## B4 zinc oxide, molybdenum incorporated on the zinc sublattice (Mo$_{\mathrm{Zn}}$), charge +2, spin 1, about C3v symmetry, nucleus: O with 3 Zn at 1.97 Å and 1 Mo at 2.19 Å, 2.19 Å from the atom with the most spin
HSE06 hybrid DFT results
local p-channel spin population (PAW-sphere projection): 0.001 electrons

## vacancy-compensated, anion-doped Pca2₁ Hf$_{0.5}$Zr$_{0.5}$O$_2$ with N on 3.12% of anion sites and 1.56% of O sites empty, Hf$_{16}$Zr$_{16}$O$_{61}$N$_2$ SQS supercell, one configuration, matched to the polar phase's (001) plane at 0% biaxial strain, own lowest-energy orientation
HSE06 on r2SCAN+rVV10 geometries results
remark: not checked against measurements
calculated band gap (counting any defect levels): 4.7 eV

## gas-phase DEA channel ZrF$_4$(AsH$_3$) + e⁻ → ZrF$_3$(AsH$_3$)⁻ (as loosely bound fragments) + F
ωB97M-V//ωB97X-D3(BJ) results
remark: not checked against measurements
thermodynamic threshold (T = 0 K): 5.85 eV

## bare β-Ga$_2$O$_3$ (010) surface, surface O atom (bonded to 2 Ga, and to Zn of the adsorbate; 0.1 Å below the adsorbate-free surface's top heavy atom) beside reacted ZnEt2 (split into C2H5Zn (on Ga and O) and C2H5 (on Ga)), areal coverage of 0.73 per square nanometer
HSE06 ΔSCF on r2SCAN+rVV10 geometries results
remark: its lab check passed, but had no case like this; the surface is metastable, as it has a lower form; other products may be lower
BE(O 1s) relative to E$_{vac}$ of the surface prior to adsorption (single-line experimental calibration): 536.43 eV
binding energy offset of the oxygen 1s photoemission peak from the substrate's own peak: 0.14 eV

## HF-mediated Si–O bond scission in the SiO$_2$ model cluster Si(OH)F$_2$-OSiH$_3$ in water, no explicit water beyond the model, etchant concentration 1 mol·L⁻¹, associative mechanism
ωB97M-V/SMD//B3LYP-D4 results
remark: this method missed its lab check
electronic energy of the reactant complex relative to the isolated reactants: -21.3 kJ/mol
relative electronic energy of TS1 (Si–F formation and H transfer, separated reactants set to zero): 59.0 kJ/mol
ΔE$_{elec}$ of the first intermediate (adduct) vs. separated reactants: -41.0 kJ/mol
TS2 electronic energy (H transfer, vs. free reactants): 59.6 kJ/mol
electronic energy change on forming the second intermediate (an adduct) from the isolated reactants: -29.3 kJ/mol
electronic energy ΔE of the third TS (rupture of the Si–O bond) measured from the isolated reactants: -21.7 kJ/mol

## amorphous SiO$_2$ slab with 2.1 –OSiMe3/nm² and 2.1 OH/nm² on its surface, C atom (in C3H6O2; bonded to 2 O and C, and to C of the surface) of reacted EtCOOH (turned into C4H9O2 (with CH3 from the slab, on Si)), areal coverage of 0.69 per square nanometer
r2SCAN ΔSCF on r2SCAN+rVV10 geometries results
remark: not checked against measurements; one small patch, and a learned potential made the glass; the surface is metastable, as it has a lower form; other products may be lower
core-level C 1s binding-energy shift relative to C bonded to 2 O and C in gaseous EtCOOH: -2.35 eV
initial-state part of the C 1s shift (relative to C bonded to 2 O and C in gaseous EtCOOH): -0.86 eV
final-state (screening) part of the C 1s shift (relative to C bonded to 2 O and C in gaseous EtCOOH): -1.49 eV

## the gas-phase protolysis VOCl3 + N2H4 → VO(NH2NH)Cl2 + HCl
PBE0-D3(BJ)//ωB97X-D3(BJ) results
remark: the same calculation in ωB97M-V missed its lab check on transition metals' reaction enthalpies
molar reaction enthalpy Δ$_r$H at T = 298 K: -16.9 kJ/mol

## hydroxylated m-HfO$_2$($\bar{1}$11) with 2.3 terminal and 2.3 bridging OH per nm², reaction O-H* + ZrI4 → O-ZrI3* + HI (first ligand exchange), simulation cell of area 1.31 nm²
transition-state theory on HSE06-D3(BJ)//r2SCAN+rVV10 results
remark: r2SCAN+rVV10 missed its lab check on barriers; other bonds change too
log₁₀ k from the initial state at 100 °C, with k in s⁻¹: -3.3
log₁₀ k from the initial state at 200 °C, with k in s⁻¹: 0.0
log₁₀ k from the initial state at 300 °C, with k in s⁻¹: 2.1
log₁₀ k from the initial state at 400 °C, with k in s⁻¹: 3.7